Crystal & Space group & System & Functional & Remark & Result \\
\hline
amorphous HfO$_{2}$ with no terminating surface groups & - & reaction HfCl4 → HfCl3* + Cl* at a full inhibitor layer of (dimethylamino)trimethylsilane (bound by SiMe3(NMe2) → SiC3H9* + C2H6N*; 0.8 per nm²), 1.19 nm² supercell, gas pressure 10 Pa & transition-state theory on optB88-vdW//r2SCAN+rVV10 & not checked against measurements; from a constrained structure, not a true saddle; one patch of a glass that a learned potential made; with estimated vibrations & log10 of the rate constant from the adsorbed state in s⁻¹ at 250 °C 11.7 \\
cubic BAs & F-43m & interstitial Mg, in the lowest form on its migration path & GGA-PBEsol & not checked against measurements & triply degenerate eigenvalue of the elastic dipole tensor (q = +2, E$_{F}$ = E$_{v}$, > 0 for dilatation of the crystal) 15.6 eV \\
Re(0001) with 3.8×10¹⁴ cm⁻² F adsorbed on the terrace & - & etch step *ReF + *F → ReF2(g) (the Re is an adatom, and takes F from the terrace), 1.05 nm² supercell & RPBE//r2SCAN+rVV10 & not checked against measurements; the open-shell product is less sure & overall barrier including desorption (largest rise from any state to a later one) 4.52 eV \\
a-In–Ga–Zn–O with cation ratio In:Ga:Zn = 3:1:1 & - & O atom (bonded to 3 In and 1 Ga at 1.86 to 2.57 Å), no defects, quench #4 & r²SCAN & such values missed their lab check; a learned potential made the glass & ¹⁷O QCC (C_Q) 2.94 MHz; asymmetry parameter of the nuclear quadrupole interaction 0.37 \\
adsorbed TMA on the clean RuO$_{2}$ (110) facet & - & molecular adsorption, coverage 0.85 nm⁻² & r2SCAN+rVV10 & the slab's magnetism is unchecked; the slab's magnetism is probably much exaggerated; at best metastable, as a reacted form is lower in r2SCAN+rVV10 & sum of the net atomic Bader charges over the adsorbate 0.63 e; adsorption-induced work function change -0.37 eV; absolute value of the Hirshfeld magnetic moment on the adsorbate 0.02 Bohr magnetons \\
Rh(hfac)(CO)2 adsorbed on Rh(111) & - & hfac: hexafluoroacetylacetonate & rev-vdW-DF2 & this method missed its lab check & binding energy to the surface (negative if bound) -3.38 eV; E$_{f}$ [Rh(s)/CH$_{4}$(g)/H$_{2}$O(g)/HF(g)/H$_{2}$(g) references] 10.71 eV \\
amorphous SiO$_{2}$ with 4.1 OH/nm² & - & reaction [C4H12NSi]* + Ru(cymene)(chd) → [C4H12NSi]Ru(cymene)* + chd (Ru(cymene)(chd) = (1,3-cyclohexadiene)(p-cymene)ruthenium) at a full inhibitor layer of bis(dimethylamino)dimethylsilane (bound by SiMe2(NMe2)2 + H* → SiC4H12N* + C2H7N; 2.1 per nm²), less one molecule per cell,, surface cell area 1.45 nm² & optB88-vdW//r2SCAN+rVV10 & not checked against measurements; one patch of a glass that a learned potential made; other bonds change too; the reference layer relaxed to a lower form; the separated products may be too high; the slab has a lower form & reaction energy to the fully separated products, referenced to the separated reactants 1.05 eV \\
amorphous Al$_{3}$O$_{3}$N network & - & one He atom, in the ring of 5 Al, 1 N and 4 O forming one cell's limiting constriction, whose centre lies 1.67 Å from the nearest atom of the undistorted network, shortest contact 2.00 Å for He···O & r2SCAN on r2SCAN+rVV10 geometries & not checked against measurements; a learned potential made the glass & energy barrier for permeation from the gas phase to the highest saddle point on the most favourable path through the glass 1.79 eV; bottleneck energy of the easiest diffusion path through the glass, relative to the most stable site 1.63 eV \\
the gas-phase silylation AlF3 + Si2H6 → Al(SiH3)F2 + SiH3F & - & - & CCSD(T)//ωB97X-D3(BJ) & not checked against measurements & reaction enthalpy ΔH$_{r}$ (298 K) 39.3 kJ mol⁻¹ \\
crystalline germanium (Fd-3m) with 3.4×10²⁰ cm⁻³ of gallium impurities occupying 0.781% of the lattice sites & - & periodic charge-neutral doping, pristine r2SCAN lattice constants, SOC not included, using the L-valley conduction band edge & LAK on r2SCAN geometries & not checked against measurements & doping-induced shift of the lowest level of the split conduction band edge 0.021 eV; CB-edge spectral weight in the lowest split level 89 %; energy shift on doping of the second-lowest component of the split conduction band minimum 0.087 eV; spectral weight (split conduction band edge, 2nd-lowest level) 10 % \\
amorphous InGaZnO4 of low density (5.24 g/cm³) & - & Zn atom (neighbours O at 1.94, 1.95, 1.98 and 2.17 Å; nearest metal In at 3.10 Å; 2.6 Å from the defect) at interstitial H (charge +1; as a hydroxyl; nearest metals Ga at 2.5 Å, Ga at 2.6 Å, Zn at 2.6 Å, In at 2.7 Å and Ga at 2.9 Å) & r2SCAN ΔSCF & not checked against measurements; a learned potential made the glass; without the cell's charged background, about 0.2 eV higher per unit of positive charge & Zn 2p XPS binding energy shift vs. the mean over Zn atoms in the defect-free film 0.43 eV \\
gaseous hmds & - & name: bis(trimethylsilyl)aminyl radical & CCSD(T)//ωB97X-D3(BJ) & not checked against measurements & adiabatic ionisation potential (AIP) for forming the rearranged cation 5.62 eV; EA_v 2.16 eV; vertical detachment energy of the anion 3.24 eV \\
reaction SiH$_{4}$* + F* → SiH$_{3}$* + HF* on the Mo(110) surface & - & - & r2SCAN+rVV10//rev-vdW-DF2 & not checked against measurements & ΔE of reaction with adsorbates at infinite separation 1.49 eV \\
W (110), bare & - & reaction MoO2Cl2 → MoO2Cl2* (between the inhibitors) at a full inhibitor layer of acetylacetone (enol) (bound by Hacac → C5H7O2* + ½ H2; 2.7 per nm²), 1.48 nm² supercell, gas pressure 10 Pa & transition-state theory on rev-vdW-DF2//r2SCAN+rVV10 & not checked against measurements; from a constrained structure, not a true saddle; the top may be a constrained point on the way into the layer; with estimated vibrations & log10(net TOF / s⁻¹) at 250 °C, without competing reactions -1.7; log10(net TOF / s⁻¹) at 400 °C, without competing reactions -1.4; log10(net TOF / s⁻¹) at 550 °C, without competing reactions -1.2 \\
Si$_{4}$O$_{5}$N$_{2}$-covered Si(001) & - & O atom (bonded to 2 Si at 1.61 to 1.62 Å with an angle of 161°; 2.6 Å from the defect's centre; 1.2 Å into the amorphous Si4O5N2 from the interface) at interstitial O (charge 0; 0.9 Å into the Si from the interface) in a stack & r2SCAN ΔSCF on HSE06 geometries & atoms' shifts narrowly missed their lab check; one small model of the interface & O 1s binding energy shift relative to the average inside the defect-free amorphous Si$_{4}$O$_{5}$N$_{2}$ -0.44 eV \\
amorphous InGaO_x (In/Ga = 3/1) & - & O atom (bonded to 3 In and 1 Ga; 3.50 Å from the defect) at an O vacancy (charge +2; the missing O was bonded to 3 In; nearest metals In at 2.3 Å, In at 2.4 Å, In at 2.5 Å, In at 2.8 Å and Ga at 3.7 Å) & HSE06 on r2SCAN geometries & such values missed their lab check; a learned potential made the glass & ¹⁷O QCC (C_Q) 0.68 MHz \\